## MoP [P-6m2], W migration by the interstitial mechanism
r²SCAN results
remark: not checked against measurements
E_int − E_min, with E_int for the true interstitial and E_min for the lowest-energy form, on a host site: 0.18 eV

## orthorhombic TiSi2 [Fddd], niobium interstitial migration, axes a < b < c
RPBE on r2SCAN geometries results
remark: not checked against measurements
E_int − E_min, with E_int for the true interstitial and E_min for the lowest-energy form, on a host site: 0.41 eV